W₄Mn₅Cr₃Ge₂Si₂ (Fmm2) / r²SCAN (remark: doubtful: a missing or small moment may come from starting with too little spin, or none) / excess enthalpy over a mechanical mixture of P4/mmm W₂Mn₄GeSi and P4/mmm W₂Cr₄GeSi 41.98 meV/atom
W4Mn3Cr5Ge2Si2 (Fmm2) / HSE (remark: doubtful: it includes the strain energy of another functional's geometry) / excess enthalpy over a mechanical mixture of P4/mmm W₂Mn₄GeSi and P4/mmm W₂Cr₄GeSi -133.6 meV/atom